First-principles data

At the LDA level, MgS (P63mc) shows a ΔE (vs. P42/mnm phase) of -33.08 meV/atom.